Sc- and V-codoped o-HfO$_{2}$ (Pca2₁), Sc at 9.38% and V at 9.38% of the cation sublattice, zero pressure, one Hf$_{26}$Sc$_{3}$V$_{3}$O$_{64}$ SQS; LDA (remark: not checked against measurements; uncertain, as one strain is very soft); isotropic aggregate bulk modulus, (K$_{V}$ + K$_{R}$)/2: 172 GPa; polycrystalline shear modulus in the Hill approximation: 83 GPa
tetragonal P42/nmc ZrO$_{2}$ with Sr and Nb substituting 6.25% and 12.5% of the cations, respectively, zero pressure, one Zr$_{26}$Nb$_{4}$Sr$_{2}$O$_{64}$ SQS; r2SCAN+rVV10 (remark: not checked against measurements; the tetragonal cell is distorted, and is tetragonal only on average); isotropic aggregate bulk modulus, (K$_{V}$ + K$_{R}$)/2: 117 GPa; polycrystalline shear modulus in the Hill approximation: 41 GPa
Y,H-codoped monoclinic ZrO$_{2}$ (P21/c) with Y on 6.25% of cation sites and H on 3.12% of anion sites, zero pressure, one Zr$_{30}$Y$_{2}$O$_{62}$H$_{2}$ SQS; r2SCAN+rVV10 (remark: not checked against measurements); isotropic aggregate bulk modulus, (K$_{V}$ + K$_{R}$)/2: 183 GPa; polycrystalline shear modulus in the Hill approximation: 88 GPa
La- and V-codoped o-ZrO$_{2}$ (Pca2₁), La at 9.38% and V at 9.38% of the cation sublattice, zero pressure, one Zr$_{26}$La$_{3}$V$_{3}$O$_{64}$ SQS; LDA (remark: not checked against measurements; uncertain, as one strain is very soft); isotropic aggregate bulk modulus, (K$_{V}$ + K$_{R}$)/2: 159 GPa; polycrystalline shear modulus in the Hill approximation: 74 GPa
Mg- and Ta-codoped o-Hf$_{0.5}$Zr$_{0.5}$O$_{2}$ (Pca2₁), Mg at 3.12% and Ta at 6.25% of the cation sublattice, zero pressure, one Zr$_{15}$Hf$_{14}$Ta$_{2}$MgO$_{64}$ SQS; r2SCAN+rVV10 (remark: not checked against measurements); isotropic aggregate bulk modulus, (K$_{V}$ + K$_{R}$)/2: 214 GPa; polycrystalline shear modulus in the Hill approximation: 112 GPa
O-deficient Sr-doped monoclinic Hf$_{0.5}$Zr$_{0.5}$O$_{2}$ (P21/c), 3.12% of cations replaced by Sr, 1.56% of O sites vacant to balance the dopant and 3.12% more vacant and uncompensated, zero pressure, one Zr$_{16}$Hf$_{15}$SrO$_{61}$ SQS; r2SCAN+rVV10 (remark: not checked against measurements); isotropic aggregate bulk modulus, (K$_{V}$ + K$_{R}$)/2: 161 GPa; polycrystalline shear modulus in the Hill approximation: 90 GPa
ferroelectric ZrO$_{2}$ (space group Pca2_1) doped with aluminum at 12.5% of the cation sites in clusters of neighboring atoms and compensated by vacancies at 3.12% of the oxygen sites, fully relaxed Zr$_{28}$Al$_{4}$O$_{62}$ supercell; PBEsol (remark: not checked against measurements; uncertain, as one strain is very soft); isotropic aggregate bulk modulus, (K$_{V}$ + K$_{R}$)/2: 160 GPa; polycrystalline shear modulus in the Hill approximation: 79 GPa
Pca2₁ Hf$_{0.5}$Zr$_{0.5}$O$_{2}$ with 3.12% Ga on cation sites and 1.56% F on anion sites, zero pressure, one Zr$_{16}$Hf$_{15}$GaO$_{63}$F SQS; PBEsol (remark: not checked against measurements); isotropic aggregate bulk modulus, (K$_{V}$ + K$_{R}$)/2: 206 GPa; polycrystalline shear modulus in the Hill approximation: 103 GPa
m-HfO$_{2}$ in P21/c with Se replacing anions on 3.12% of anion sites, fully relaxed Hf$_{32}$O$_{62}$Se$_{2}$ supercell; r2SCAN+rVV10 (remark: not checked against measurements); isotropic aggregate bulk modulus, (K$_{V}$ + K$_{R}$)/2: 181 GPa; polycrystalline shear modulus in the Hill approximation: 100 GPa
monoclinic (P21/c) Hf0.5Zr0.5O2 with La on 6.25% of the cation sites, Gd on 6.25% of the cation sites and compensating vacancies on 3.12% of the O sites, stress-free, one quasi-random Hf14Zr14La2Gd2O62 cell; r2SCAN+rVV10 (remark: not checked against measurements); isotropic aggregate bulk modulus, (K$_{V}$ + K$_{R}$)/2: 165 GPa; polycrystalline shear modulus in the Hill approximation: 86 GPa
t-Hf$_{0.25}$Zr$_{0.75}$O$_{2}$:Mg (P42/nmc) with 6.25% Mg on the cation sublattice and 3.12% charge-compensating V_O on the O sublattice, zero pressure, one Zr$_{23}$Hf$_{7}$Mg$_{2}$O$_{62}$ SQS; r2SCAN+rVV10 (remark: not checked against measurements); isotropic aggregate bulk modulus, (K$_{V}$ + K$_{R}$)/2: 188 GPa; polycrystalline shear modulus in the Hill approximation: 68 GPa
polar orthorhombic (Pca21) Hf0.5Zr0.5O2 with Zn on 3.12% of the cation sites and W on 3.12% of the cation sites, stress-free, one quasi-random Hf15Zr15ZnWO64 cell; LDA (remark: not checked against measurements); isotropic aggregate bulk modulus, (K$_{V}$ + K$_{R}$)/2: 221 GPa; polycrystalline shear modulus in the Hill approximation: 108 GPa
Pca2₁ Hf$_{0.5}$Zr$_{0.5}$O$_{2}$ with 6.25% Al on cation sites and 3.12% Cl on anion sites, zero pressure, one Hf$_{15}$Zr$_{15}$Al$_{2}$O$_{62}$Cl$_{2}$ SQS; LDA (remark: not checked against measurements; uncertain, as one strain is very soft); isotropic aggregate bulk modulus, (K$_{V}$ + K$_{R}$)/2: 203 GPa; polycrystalline shear modulus in the Hill approximation: 103 GPa
Ca- and Ta-codoped o-HfO$_{2}$ (Pca2₁), Ca at 3.12% and Ta at 6.25% of the cation sublattice, zero pressure, one Hf$_{29}$Ta$_{2}$CaO$_{64}$ SQS; HSE06 (remark: not checked against measurements); isotropic aggregate bulk modulus, (K$_{V}$ + K$_{R}$)/2: 213 GPa; polycrystalline shear modulus in the Hill approximation: 115 GPa
t-ZrO$_{2}$:Na (P42/nmc) with 6.25% Na on the cation sublattice and 4.69% charge-compensating V_O on the O sublattice, zero pressure, one Zr$_{30}$Na$_{2}$O$_{61}$ SQS; r2SCAN+rVV10 (remark: not checked against measurements); isotropic aggregate bulk modulus, (K$_{V}$ + K$_{R}$)/2: 177 GPa; polycrystalline shear modulus in the Hill approximation: 71 GPa
Pr-doped polar orthorhombic HfO$_{2}$ (Pca2₁) with Pr on 18.8% of cation sites and charge-compensating vacancies on 4.69% of O sites, zero pressure, one Hf$_{26}$Pr$_{6}$O$_{61}$ SQS; LDA (remark: not checked against measurements; the polar phase is strongly distorted); isotropic aggregate bulk modulus, (K$_{V}$ + K$_{R}$)/2: 215 GPa; polycrystalline shear modulus in the Hill approximation: 93 GPa
polar orthorhombic (Pca21) ZrO2 with Tb on 12.5% of the cation sites and compensating vacancies on 3.12% of the O sites, stress-free, one quasi-random Zr28Tb4O62 cell; LDA (remark: not checked against measurements; a more distorted form of the stress-free polar phase is lower); isotropic aggregate bulk modulus, (K$_{V}$ + K$_{R}$)/2: 216 GPa; polycrystalline shear modulus in the Hill approximation: 87 GPa
Ca-doped polar orthorhombic Hf$_{0.75}$Zr$_{0.25}$O$_{2}$ (Pca2₁) with Ca on 6.25% of cation sites and charge-compensating vacancies on 3.12% of O sites, zero pressure, one Hf$_{23}$Zr$_{7}$Ca$_{2}$O$_{62}$ SQS; r2SCAN+rVV10 (remark: not checked against measurements); isotropic aggregate bulk modulus, (K$_{V}$ + K$_{R}$)/2: 212 GPa; polycrystalline shear modulus in the Hill approximation: 103 GPa
Tb-doped polar orthorhombic HfO$_{2}$ (Pca2₁) with Tb on 6.25% of cation sites and charge-compensating vacancies on 1.56% of O sites, zero pressure, one Hf$_{30}$Tb$_{2}$O$_{63}$ SQS; PBEsol (remark: not checked against measurements); isotropic aggregate bulk modulus, (K$_{V}$ + K$_{R}$)/2: 211 GPa; polycrystalline shear modulus in the Hill approximation: 103 GPa